gaseous InF2Cl⁻, doublet, anion of: chlorodifluoroindium by ωB97X-D3(BJ) -> centre-to-ligand In–F distance 2.019 Å, In–Cl distance 2.442 Å, Cl–In–F valence angle 107 deg, θ(F–In–F) 105 deg
gaseous InF2I⁺, doublet, cation of: difluoroiodoindium by ωB97X-D3(BJ) -> centre-to-ligand In–F distance 1.883 Å, In–I distance 2.781 Å, θ(F–In–F) 151 deg, F-In-I bond angle (min.) 104 deg, largest fluorine–indium–iodine bond angle 105 deg
InF3 + HCOOH → In(HCOO)F2 + HF (gas-phase protonolysis) by ωB97X-D3(BJ) -> bond length r(In–F) (reactant 1, reacting bond) 1.92 Å, Mayer bond order in reactant 1 of the In–F bond involved in the reaction 0.91, Hirshfeld atomic charge on indium in reactant 1 0.99 e, H–O bond length (reacting bond, second reactant) 0.97 Å, Mayer bond order of the reacting H-O bond in the second reactant 0.95
gaseous InF(NH2)2⁻, doublet, anion of: diamidofluoroindium by ωB97X-D3(BJ) -> In–F distance 2.065 Å, centre-to-ligand In–N distance 2.130 Å, F-In-N bond angle (min.) 101 deg, largest fluorine–indium–nitrogen bond angle 108 deg, θ(N–In–N) 108 deg
insertion InF3(g) + SiCl2(g) → In(SiCl2F)F2(g) by ωB97X-D3(BJ) -> bond length r(In–F) (reactant 1, reacting bond) 1.92 Å, Mayer bond order in reactant 1 of the In–F bond involved in the reaction 0.91, Hirshfeld atomic charge on indium in reactant 1 0.99 e
gaseous InF3(NHMe2)⁻, doublet, anion of: (dimethylamine)trifluoroindium by ωB97X-D3(BJ) -> centre-to-ligand In–F distance 2.084 Å, In–N distance 2.412 Å, minimum F-In-F angle 111 deg, largest angle subtended at In by two F atoms 118 deg, F-In-N bond angle (min.) 77 deg, largest fluorine–indium–nitrogen bond angle 79 deg
post-reaction complex for the gas-phase silyl transfer InF3 + Si2H6 → In(SiH3)F2 + SiH3F, singlet by ωB97X-D3(BJ) -> d(In–F) for the bond broken by the reaction 2.35 Å, MBO of the In–F bond that breaks in the reaction 0.16, scissile Si–Si bond distance 5.40 Å, Mayer BO for the Si-Si bond that undergoes cleavage 0.00, In–Si separation for the bond created by the reaction 2.51 Å, In-Si Mayer bond order (bond formed by the reaction) 0.95
gaseous InF2Br⁻, doublet, anion of: bromodifluoroindium by ωB97X-D3(BJ) -> centre-to-ligand In–F distance 2.019 Å, In–Br distance 2.583 Å, Br-In-F bond angle (min.) 107 deg, largest bromine–indium–fluorine bond angle 108 deg, θ(F–In–F) 105 deg
gaseous InFBr2, name: dibromofluoroindium by ωB97X-D3(BJ) -> In–F distance 1.932 Å, centre-to-ligand In–Br distance 2.408 Å, θ(Br–In–Br) 126 deg, Br–In–F valence angle 117 deg
gaseous InFCl2 by PBE0-D3(BJ) -> interatomic distance between the central indium atom and the fluorine atom of the ligand 1.927 Å, interatomic distance between the central indium atom and the chlorine atom of the ligand 2.287 Å, partial charge on the central In from IAO population analysis 1.26 e, Q_Bader of the central In 1.77 e